Compound	Symmetry	Case	Theory	Remark	Result
unsupported (101) nanosheet comprising 6 cationic layers of t-HfO2 (P42/nmc)	-	indexed on a 3.6 × 3.6 × 5.2 Å cell, with 2 H2O taken up on each face, doped with 1 La for Hf and 1 interstitial H per 45 Å² cell, dopants in the middle layers	r2SCAN+rVV10	not checked against measurements	mean La ECoN 7.7; mean La bond distance 2.441 angstrom; average q_Bader(La) 2.15 e; minimum separation d_min between lanthanum and hydrogen atoms 2.91 angstrom; mean bond-vector change far from the dopant atoms 0.07 angstrom
zincblende zinc telluride	-	diffusion of interstitial O, path: the lowest for long-range travel, charge 0	r²SCAN	not checked against measurements	diffusion energy barrier 0.86 eV; pressure derivative of the migration barrier, dE_m/dP -0.8 Å3; minimum ∂Em/∂ε_biax over orientations, (001) plane, tensile strain positive -14 meV/%; strain derivative of the migration barrier for biaxial strain in the (001) plane (tensile positive), maximum over orientations 36 meV/%; min. dE_m/dε over orientations (uniaxial stress ∥ [110], tensile ε > 0) -7 meV/%; maximum strain derivative of the migration barrier over orientations, uniaxial stress along [110] (tensile strain positive) 22 meV/%
4H-SiC	P63mc	Sc on Si's site next to vanadium (V, which isn't a vacancy) on Si's site, 4H polytype, charge -1, spin 1/2, on the quasi-cubic site of Si and the quasi-cubic site of Si, about C1 symmetry, nucleus: Si with 4 C at 1.86 to 1.89 Å, 3.07 Å from the atom with the most spin, mean of 2 alike	HSE06	the isotropic part lacks core polarization	²⁹Si principal hyperfine coupling constant (smallest in magnitude) -22.8 MHz; ²⁹Si principal hyperfine coupling constant (intermediate in magnitude) -23.2 MHz; ²⁹Si A-tensor eigenvalue of greatest magnitude -27.8 MHz
Rh(C2H4)2(acac) adsorbed on Rh(111) precovered with 6.4 CH3 per nm²	-	1.57 nm² cell, acac: acetylacetonate	rev-vdW-DF2	this method missed its lab check on clean surfaces; it may split as it lands; it binds differently on the clean surface	adsorption energy penalty vs. the clean surface (positive = weaker binding) 1.56 eV
a Si vacancy with added 2 H near the interface of SiO2 on Si0.75Ge0.25(001) strained to Si	-	3.5 Å into the Si0.75Ge0.25 from interface 1	HISS	one site in one model; a nearby site is lower; a lower state of another sort isn't counted; includes a wider rearrangement of the stack; not checked against measurements	total detachment energy of 2 H to free atoms at unchanged charge state 0 6.42 eV; total detachment energy of 2 H to free atoms at unchanged charge state -1 6.21 eV; binding energy relative to 2 atomic H (positive if bound), EF = 0 at the Si0.75Ge0.25 VBM 6.42 eV; binding energy of 2 H atoms with respect to free atoms, positive for bound, Fermi level at the middle of the Si0.75Ge0.25 band gap 6.42 eV
Si(110) with a single hydrogen atom chemisorbed on each first-layer silicon atom	-	etch step (*Si)SiF3 + HCl(g) → *SiH + SiClF3(g) (HCl breaking the last Si-Si back bond; once the site has reacted with 2 HF), 1.25 nm² cell	r2SCAN+rVV10	this method missed its lab check on barriers; a lower path may exist; may include the relief of strain in an etched pit	Ea,rev (from adsorbed products) 4.83 eV
alpha-quartz silicon dioxide	-	H-vacancy pair (H_i–Va_Si), net spin 0 μB at charge -1 and 1 μB at charge -2	HISS	a lower electronic state was found; one charge is never the lowest (negative U); one vibration describes it poorly; from an extrapolated curve; such barriers missed their lab check, and real ones can be far lower	Marcus barrier for electron capture in charge state -1 0.04 eV
the reaction Ir(EtCp)(chd)* + O* → Ir(cyclo[C(CHCH3)CHCHCHCH])(chd)* + OH* on Ir(111) precovered with 7.4 O per nm²	-	1.61 nm² cell, chd: 1,3-cyclohexadiene	harmonic transition-state theory on RPBE//rev-vdW-DF2	includes a transfer of charge that depends on the cell, and is probably overstated; an adsorbed state may be short-lived; may be too fast, as any rise to the separated fragments isn't counted	log10 k_fwd (s⁻¹ per site, unit coverages) at 200 °C 5.0; log10 k_fwd (s⁻¹ per site, unit coverages) at 300 °C 6.4; log10 k_fwd (s⁻¹ per site, unit coverages) at 400 °C 7.4
pristine ruthenium (0001) substrate	-	C atom (in C7H9; bonded to 3 H and C) of the adsorbed product of the step Ru(EtCp)2 → Ru(EtCp)* + EtCp*, coverage 0.99 per nm²	PBEsol ΔSCF on r2SCAN+rVV10 geometries	not checked against measurements; the product may have lower forms	core-level C 1s binding-energy shift (relative to C bonded to 3 H and C in gaseous Ru(EtCp)2, after adding the adsorbate-free surface's work function) -0.24 eV
BiSbTe3	P2/m, monoclinic	Cd incorporated on the Sb sublattice (Cd_Sb), an ordered alloy, with the pure elements as reservoirs	HSE06	an unsure finite-size correction; not checked against measurements	formation energy with the Fermi level at midgap -0.62 eV; most stable charge state with the Fermi level at midgap -1 e; defect formation energy at the valence band maximum (q = -1) -0.30 eV
monoclinic hafnium dioxide	-	Br incorporated on the O sublattice (Br_O), charge 0, spin 1/2, on the O site with 3 Hf at a mean 2.08 Å, about C1 symmetry	r2SCAN on HSE06 geometries	-	total spin-up minus spin-down population of the Br atoms 0.01 electrons; total spin-up minus spin-down population of the Hf atoms 0.67 electrons; total spin-up minus spin-down population of the O atoms 0.32 electrons
C-type yttrium(III) oxide	-	Fe incorporated on the Y sublattice (Fe_Y), in its lowest form at each charge	DD-r2SCAN	the supercell may bias an open shell's anisotropy; not checked against measurements	minimum dE_f/dε over defect orientations for biaxial tensile strain in the (001) plane, q = -1, EF at the VBM 39 meV/%; (dE_f/dε_∥)_max over orientations, (001) biaxial strain, tension positive, q = -1, EF = E_VBM 57 meV/%; strain derivative of the defect formation energy for uniaxial stress along [110] (tensile strain positive), charge state -1, EF at the VBM, minimum over defect orientations 1 meV/%; max. dE_f/dε over orientations (uniaxial stress ∥ [110], tensile ε > 0, q = -1, EF = E_VBM) 34 meV/%
amorphous SiC:H with a hydrogen content of 42 at.% (simulation cell Si40C44H60)	-	reaction Si-H + CH3OH → Si-OCH3 + H2 of one molecule with one Si-H bond, at one 1.5 Å bond picked for a low transition state and for a low product, with the attacked Si bonded to 1 H and 3 C, and the leaving H to 1 Si	r2SCAN+rVV10	not checked against measurements; the glass is a bond-switching model	E(pre-reaction complex) − E(empty glass) − E(free molecule) -0.24 eV
Cl-doped Ru(0001)/bcc Ta(110) coincidence interface	-	one solute atom per 0.76 nm², matched at 6:5 surface cells, rotated by 19.5°, Ta strained by 0.2% and -1.8%	PBEsol	the same calculation in r2SCAN missed its lab check; an idealized interface, with no sites tried inside the Ta; the conductor would break within itself first	ΔW_sep per solute atom (Rice-Wang), solute on the Ta fracture surface, negative for embrittlement -5.31 eV
a-InZnO (In:Zn = 5:1)	-	O atom (bonded to 2 In and 1 Zn; 3.86 Å from the defect) at interstitial H (charge -1; as a hydroxyl; nearest metals In at 2.4 Å, In at 2.7 Å, In at 2.8 Å, In at 2.8 Å and Zn at 3.2 Å)	r²SCAN	not checked against measurements; a learned potential made the glass; it may ionize in a larger cell; metals trap two of the electrons, and in HSE06 such forms are almost never as stable as charge +1; includes a lasting rearrangement of the glass; without the cell's charged background, about 0.2 eV higher per unit of positive charge; with the core hole its sign may differ	O 1s BE shift (initial state only) vs. mean O BE of the defect-free film 0.14 eV; initial-state O 1s core-level binding energy shift relative to the same atom in the defect-free structure 0.26 eV
carbon (C)	Fd-3m, cubic	(3 1 0) face, 18.0 Å slab, relaxed in the 1×1 cell, a cut that shares one atomic plane's atoms between the two sides, for the C atom 0.33 Å below the outermost atom	r²SCAN	-	z − z_bulk (z along the outward surface normal) -0.12 angstrom; lateral atomic relaxation from the bulk-truncated position 0.11 angstrom; Bader effective charge Q -0.08 e; closest C–C separation 1.41 angstrom